First-principles data

SiH3CH3* → SiH2CH3* + H* over Si-terminated NbSi2(10-12) in the presence of 3.9 N(CH3)2 per nm², slab cell with a surface area of 1.53 nm²; RPBE//rev-vdW-DF2 (remark: an adsorbed state may be short-lived; the layer rearranges into a higher form than its reference, and a lower one may exist; the reactant is unbound in this method, so this means little); transition-state energy relative to the adsorbed reactant: 0.90 eV
the reaction OH* → H* + O* on Al-terminated Ni2Al3(10-11); rev-vdW-DF2 (remark: this method missed its lab check); transition-state energy relative to the adsorbed reactant: 0.83 eV
Co(CO)3(NO)* → Co(CO)3* + NO* step on a mixed Al/Co-terminated CoAl(110) slab carrying 4.4 co-adsorbed CO per nm², slab cell with a surface area of 0.91 nm²; r2SCAN+rVV10//rev-vdW-DF2 (remark: the same calculation in rev-vdW-DF2 missed its lab check on clean surfaces' barriers; the saddle has no imaginary mode on a rigid slab; the slab's lower magnetic state isn't used); transition-state energy relative to the adsorbed reactant: 0.32 eV; transition-state energy relative to the gas-phase reactant: -2.85 eV
reaction Ru(C2H5)Cp(CO)2* → RuCp(CO)2* + C2H5* on Ru(0001) precovered with 7.5 NH per nm², slab cell with a surface area of 1.59 nm²; r2SCAN+rVV10//rev-vdW-DF2 (remark: the same calculation in rev-vdW-DF2 missed its lab check on clean surfaces' barriers; the layer has a lower arrangement that the search missed); transition-state energy relative to the adsorbed reactant: 1.02 eV
the reaction Sc(N(CH3)2)3* → Sc(CH3NCH2)(N(CH3)2)2* + H* on Al/Sc-terminated Al3Sc(111) precovered with 3.4 CH3CH(CH2)CH3 per nm², 2.03 nm² cell; RPBE//rev-vdW-DF2 (remark: the reactant is unbound in this method, so this means little); transition-state energy relative to the adsorbed reactant: 4.44 eV
MoSi2(110) surface step N(CH3)2(a) → CH3NCH2(a) + H(a) (tetragonal phase, Mo/Si-terminated); RPBE//rev-vdW-DF2; transition-state energy relative to the adsorbed reactant: 1.00 eV
reaction Ti(N(CH3)2)3(Cp)* → Ti(CH3NCH2)(N(CH3)2)2(Cp)* + H* on Si/Ti-terminated C54-TiSi2(131) (axes a < b < c); optB88-vdW//rev-vdW-DF2 (remark: the same calculation in rev-vdW-DF2 missed its lab check; an adsorbate's ring lies on the surface, and has nearly left its metal; the barrier may be too low, as DFT didn't follow the whole path); transition-state energy relative to the adsorbed reactant: 1.07 eV
hydrogen transfer from adsorbed CH3CH2CHC to the Si-terminated HfSi(210) surface (b < c < a setting) to form adsorbed CH3CHCHC; RPBE//rev-vdW-DF2; transition-state energy relative to the adsorbed reactant: 0.59 eV
N2O* dissociation to N2* + O* on C6H6/Mo(110) with 1.7 C6H6 species/nm², slab cell with a surface area of 1.75 nm²; optB88-vdW//rev-vdW-DF2 (remark: the same calculation in rev-vdW-DF2 missed its lab check on clean surfaces' barriers; an adsorbed state may be short-lived; it may split as it lands); transition-state energy relative to the adsorbed reactant: 0.01 eV
CH3CHCH* → CH3CCH* + H* step on a η2-CuAl(001) slab with Al/Cu termination, Miller indices referred to axes b < c < a; optB88-vdW//rev-vdW-DF2 (remark: the same calculation in rev-vdW-DF2 missed its lab check); transition-state energy relative to the adsorbed reactant: 0.95 eV
reaction Ni(acac)2* → Ni(acac)* + acac* on Al/Ni-terminated NiAl(110) precovered with 7.3 CH3 per nm², 1.64 nm² cell, acac: acetylacetonate; r2SCAN+rVV10//rev-vdW-DF2 (remark: the same calculation in rev-vdW-DF2 missed its lab check on clean surfaces' barriers; the layer rearranges into a higher form than its reference, and a lower one may exist; getting through the layer probably has a higher barrier; DFT didn't follow the whole path); transition-state energy relative to the adsorbed reactant: 0.11 eV; transition-state energy relative to the gas-phase reactant: -1.01 eV
the reaction (Cp)* → cyclo[CCHCHCHCH]* + H* on Si-terminated Mo5Si3(110); RPBE//rev-vdW-DF2; transition-state energy relative to the adsorbed reactant: 0.96 eV
surface reaction AlH2(CH3)* → AlH(CH3)* + H* over θ-CuAl2(101) (Al/Cu termination); rev-vdW-DF2 (remark: this method missed its lab check); transition-state energy relative to the adsorbed reactant: 0.19 eV; transition-state energy relative to the gas-phase reactant: -1.44 eV
the reaction cyclo[C(CH2CH3)CH2CH2CH2CH2]* → cyclo[C(CH2CH3)CH2CH2CH2CH]* + H* on Co/Si-terminated CoSi2(110); rev-vdW-DF2 (remark: this method missed its lab check); transition-state energy relative to the adsorbed reactant: 0.61 eV
the reaction Zr(cyclo[C(CH2)CHCHCHCH])* → Zr* + cyclo[C(CH2)CHCHCHCH]* on Al-terminated D023-ZrAl3(110); RPBE//rev-vdW-DF2 (remark: a much lower path may exist); transition-state energy relative to the adsorbed reactant: 2.68 eV
reaction Co(iPr-dad)2* → Co(iPr-dad)* + iPr-dad* on Co/Si-terminated CoSi(100) precovered with 5.1 Cl per nm², 1.56 nm² cell, iPr-dad: 1,4-diisopropyl-1,4-diazabutadiene; RPBE//rev-vdW-DF2 (remark: the barrier may be far too high, as the path may not begin at the reactant's lowest pose; the surface itself rearranges; the layer rearranges into a higher form than its reference, and a lower one may exist; a lower path may have been missed; DFT didn't follow the whole path; the reactant is unbound in this method, so this means little); transition-state energy relative to the adsorbed reactant: 3.47 eV
the reaction Si2H6* → SiH3SiH2* + H* on Si-terminated PtSi(011) (axes b < a < c) precovered with 3.8 CH3 per nm², 1.58 nm² cell; rev-vdW-DF2 (remark: this method missed its lab check on clean surfaces' barriers); transition-state energy relative to the adsorbed reactant: 0.29 eV; activation energy of the reverse reaction from the separately adsorbed products: 1.58 eV; change in transition-state energy from the clean surface, with both energies relative to the gas: -0.04 eV
CHCHCHCH(a) → CHCHCCH(a) + H(a) on HfN(100)-Hf/N; rev-vdW-DF2 (remark: this method missed its lab check); transition-state energy relative to the adsorbed reactant: 1.35 eV
the reaction Rh(C2H4)2(Cp)* → Rh(C2H4)2* + (Cp)* on Rh(111) precovered with 1.9 (Cp) per nm², 1.57 nm² cell; rev-vdW-DF2 (remark: this method missed its lab check on clean surfaces' barriers; only an estimate, as no saddle converged); transition-state energy relative to the adsorbed reactant: 0.80 eV
W–Cl bond cleavage in WCl* on Si-terminated tetragonal WSi2(112) precovered to 12.1 Si per nm², slab cell with a surface area of 1.24 nm²; optB88-vdW//rev-vdW-DF2 (remark: the same calculation in rev-vdW-DF2 missed its lab check on clean surfaces' barriers; the surface itself rearranges); transition-state energy relative to the adsorbed reactant: 0.47 eV; change in transition-state energy from the clean surface, with both energies relative to the gas: -0.62 eV
decomposition of MoI4* to MoI3* + I* over silicon-terminated Mo3Si(110) with preadsorbed chlorine (7.4 atoms/nm²), slab cell with a surface area of 1.35 nm²; optB88-vdW//rev-vdW-DF2 (remark: the same calculation in rev-vdW-DF2 missed its lab check on clean surfaces' barriers; the layer rearranges into a higher form than its reference, and a lower one may exist); transition-state energy relative to the adsorbed reactant: 0.30 eV
HCOOH(ads) → CHOH(ads) + O(ads) on Ir(111) at a Cl precoverage of 7.8 nm⁻², slab cell with a surface area of 1.03 nm²; rev-vdW-DF2 (remark: this method missed its lab check on clean surfaces' barriers; the layer rearranges into a higher form than its reference, and a lower one may exist; the search may have missed a lower arrangement of the layer); transition-state energy relative to the adsorbed reactant: 1.61 eV; activation energy of the reverse reaction from the separately adsorbed products: 0.80 eV; transition-state energy relative to the gas-phase reactant: 1.32 eV
the reaction SiCl4* → SiCl3* + Cl* on Si/Ti-terminated Ti5Si3(0001); optB88-vdW//rev-vdW-DF2 (remark: the same calculation in rev-vdW-DF2 missed its lab check; the program warned about an electronic state; the barrier may be too low, as DFT didn't follow the whole path); transition-state energy relative to the adsorbed reactant: 0.00 eV; transition-state energy relative to the gas-phase reactant: -2.34 eV
the reaction Ti(CH3CH(CH2)CH3)CpCl2* → Ti(CH3C(CH2)CH3)CpCl2* + H* on Al-terminated γ-TiAl(110); optB88-vdW//rev-vdW-DF2 (remark: the same calculation in rev-vdW-DF2 missed its lab check; the barrier may be far too high, as the path may not begin at the reactant's lowest pose; further bonds break past the saddle); transition-state energy relative to the adsorbed reactant: 0.68 eV
decomposition of SiH3N(CH3)2* to SiH2N(CH3)2* + H* over silicon-terminated NiSi2(111) with preadsorbed chlorine (8.7 atoms/nm²), slab cell with a surface area of 1.15 nm²; RPBE//rev-vdW-DF2 (remark: the surface itself rearranges; the layer rearranges into a higher form than its reference, and a lower one may exist; the reactant is unbound in this method, so this means little); transition-state energy relative to the adsorbed reactant: 2.31 eV
reaction Zr(cyclo[CCHCHCHCH])(CH3)2(Cp)* → Zr(CH3)2(Cp)* + cyclo[CCHCHCHCH]* on Si-terminated ZrSi2(021) (axes c < a < b); optB88-vdW//rev-vdW-DF2 (remark: the same calculation in rev-vdW-DF2 missed its lab check; the path may rise further; only an estimate, as no saddle converged); transition-state energy relative to the adsorbed reactant: 1.38 eV
reaction TaHCp2(NH)* → TaHCp2* + NH* on N-terminated ε-TaN(10-11); RPBE//rev-vdW-DF2; transition-state energy relative to the adsorbed reactant: 0.63 eV
CCHCHC(ads) → 2 CHC(ads) on RuAl(110) with Al/Ru termination; r2SCAN+rVV10//rev-vdW-DF2 (remark: the same calculation in rev-vdW-DF2 missed its lab check; the slab's lower magnetic state isn't used); transition-state energy relative to the adsorbed reactant: 1.11 eV
Co–CH3C(O)CHC(CH2)O bond cleavage in Co(CH3C(O)CHC(CH2)O)(acac)2*, giving Co(acac)2* and CH3C(O)CHC(CH2)O*, on cobalt(0001), acac: acetylacetonate; rev-vdW-DF2 (remark: this method missed its lab check; close to its periodic image, so may depend on the cell's size; only an estimate, as no saddle converged); transition-state energy relative to the adsorbed reactant: 1.10 eV